Relaxed structures from a DFT study of atomic F adsorbed on Al/Ru-terminated RuAl(110)

They can include metastable forms and reference structures, such as a clean host or a free molecule. Learned potentials proposed many of the starting structures, and made any amorphous part.

A slab (Al32FRu32), relaxed in rev-vdW-DF2 with the first 32 atoms held:
65
Lattice="10.3674 0 0 -3.4558 9.7744 0 0 0 20" pbc="T T F"
Ru 0.864 1.222 6
Al 3.456 1.222 6
Ru 6.048 1.222 6
Al 8.639 1.222 6
Al 0 3.665 6
Ru 2.592 3.665 6
Al 5.184 3.665 6
Ru 7.776 3.665 6
Ru -0.864 6.109 6
Al 1.728 6.109 6
Ru 4.32 6.109 6
Al 6.912 6.109 6
Al -1.728 8.553 6
Ru 0.864 8.553 6
Al 3.456 8.553 6
Ru 6.048 8.553 6
Al 0 0 8.116
Ru 2.592 0 8.116
Al 5.184 0 8.116
Ru 7.776 0 8.116
Ru -0.864 2.444 8.116
Al 1.728 2.444 8.116
Ru 4.32 2.444 8.116
Al 6.912 2.444 8.116
Al -1.728 4.887 8.116
Ru 0.864 4.887 8.116
Al 3.456 4.887 8.116
Ru 6.048 4.887 8.116
Ru -2.592 7.331 8.116
Al 0 7.331 8.116
Ru 2.592 7.331 8.116
Al 5.184 7.331 8.116
Al 3.459 1.237 10.177
Ru 6.045 1.223 10.201
Al 8.634 1.2 10.177
Al 0.018 3.678 10.177
Ru 2.595 3.667 10.223
Al 5.189 3.674 10.22
Ru 7.788 3.657 10.235
Ru -0.866 6.111 10.201
Al 1.73 6.114 10.22
Ru 4.318 6.111 10.219
Al 6.906 6.102 10.22
Al -1.741 8.545 10.178
Al 3.452 8.549 10.22
Ru 6.047 8.549 10.222
Ru 0.855 8.559 10.231
Ru 0.862 1.223 10.264
Ru 9.373 2.536 12.213
Ru -0.745 9.691 12.221
Ru 7.827 0.024 12.295
Ru 4.258 2.422 12.291
Ru 0.858 4.831 12.295
Ru 6.031 4.899 12.323
Al 0.027 7.257 12.348
Ru 2.604 7.322 12.32
Ru -2.592 7.397 12.291
Al 1.808 9.773 12.348
Al 0.031 0.057 12.409
Al 1.685 2.397 12.411
Al 6.821 2.446 12.351
Al 3.446 4.878 12.363
Al 8.607 4.973 12.351
Al 5.189 7.343 12.363
F 0.867 1.222 13.743

A slab (Al32FRu32), relaxed in rev-vdW-DF2 with the first 32 atoms held:
65
Lattice="10.3674 0 0 -3.4558 9.7744 0 0 0 20" pbc="T T F"
Ru 0.864 1.222 6
Al 3.456 1.222 6
Ru 6.048 1.222 6
Al 8.639 1.222 6
Al 0 3.665 6
Ru 2.592 3.665 6
Al 5.184 3.665 6
Ru 7.776 3.665 6
Ru -0.864 6.109 6
Al 1.728 6.109 6
Ru 4.32 6.109 6
Al 6.912 6.109 6
Al -1.728 8.553 6
Ru 0.864 8.553 6
Al 3.456 8.553 6
Ru 6.048 8.553 6
Al 0 0 8.116
Ru 2.592 0 8.116
Al 5.184 0 8.116
Ru 7.776 0 8.116
Ru -0.864 2.444 8.116
Al 1.728 2.444 8.116
Ru 4.32 2.444 8.116
Al 6.912 2.444 8.116
Al -1.728 4.887 8.116
Ru 0.864 4.887 8.116
Al 3.456 4.887 8.116
Ru 6.048 4.887 8.116
Ru -2.592 7.331 8.116
Al 0 7.331 8.116
Ru 2.592 7.331 8.116
Al 5.184 7.331 8.116
Ru 0.86 1.224 10.214
Al 3.448 1.223 10.189
Ru 6.053 1.222 10.208
Al 8.641 1.221 10.209
Al 0.002 3.676 10.221
Ru 2.594 3.683 10.249
Al 5.187 3.664 10.216
Ru 7.779 3.66 10.209
Ru -0.869 6.112 10.206
Al 1.716 6.116 10.187
Al 6.907 6.115 10.189
Al 3.447 8.548 10.22
Al -1.733 8.557 10.213
Ru 0.861 8.556 10.206
Ru 6.045 8.555 10.213
Ru 4.303 6.102 10.25
Ru 2.595 0.046 12.299
Ru 7.794 0.003 12.301
Ru 4.342 2.345 12.286
Al 6.918 2.438 12.348
Ru 9.505 2.425 12.302
Al 1.713 2.477 12.334
Al -1.657 4.879 12.333
Ru 6.149 4.897 12.287
Ru 0.86 4.983 12.292
Ru 2.502 7.302 12.291
Al 5.149 7.333 12.333
Ru 7.733 7.312 12.298
Al -0.087 7.392 12.314
Al 1.758 9.709 12.334
Al 3.633 4.761 12.418
Al -3.443 9.765 12.355
F 2.812 5.352 13.871

A slab (Al32FRu32), relaxed in rev-vdW-DF2 with the first 32 atoms held:
65
Lattice="10.3674 0 0 -3.4558 9.7744 0 0 0 20" pbc="T T F"
Ru 0.864 1.222 6
Al 3.456 1.222 6
Ru 6.048 1.222 6
Al 8.639 1.222 6
Al 0 3.665 6
Ru 2.592 3.665 6
Al 5.184 3.665 6
Ru 7.776 3.665 6
Ru -0.864 6.109 6
Al 1.728 6.109 6
Ru 4.32 6.109 6
Al 6.912 6.109 6
Al -1.728 8.553 6
Ru 0.864 8.553 6
Al 3.456 8.553 6
Ru 6.048 8.553 6
Al 0 0 8.116
Ru 2.592 0 8.116
Al 5.184 0 8.116
Ru 7.776 0 8.116
Ru -0.864 2.444 8.116
Al 1.728 2.444 8.116
Ru 4.32 2.444 8.116
Al 6.912 2.444 8.116
Al -1.728 4.887 8.116
Ru 0.864 4.887 8.116
Al 3.456 4.887 8.116
Ru 6.048 4.887 8.116
Ru -2.592 7.331 8.116
Al 0 7.331 8.116
Ru 2.592 7.331 8.116
Al 5.184 7.331 8.116
Ru 0.861 1.225 10.213
Al 3.451 1.225 10.213
Ru 6.044 1.225 10.206
Al 8.631 1.216 10.221
Al 0.002 3.665 10.21
Ru 2.589 3.667 10.214
Al 5.176 3.667 10.188
Ru 7.782 3.664 10.209
Ru -0.862 6.105 10.209
Al 1.729 6.117 10.221
Al 6.914 6.106 10.215
Al -1.731 8.561 10.188
Ru 0.861 8.554 10.206
Al 3.446 8.561 10.184
Ru 4.321 6.128 10.25
Ru 6.032 8.545 10.251
Al 10.334 0.003 12.332
Al 5.097 0.063 12.315
Ru -0.846 2.446 12.301
Al 6.943 2.379 12.334
Ru 4.323 2.491 12.298
Ru 6.07 4.79 12.286
Al -1.721 4.88 12.349
Ru 0.866 4.869 12.303
Al 3.441 4.921 12.335
Ru -2.49 7.339 12.283
Al 0.072 7.323 12.336
Ru 2.59 7.427 12.287
Ru 4.228 9.743 12.292
Ru -0.906 9.756 12.299
Al 1.741 2.434 12.355
Al 5.36 7.207 12.421
F 4.559 7.82 13.874
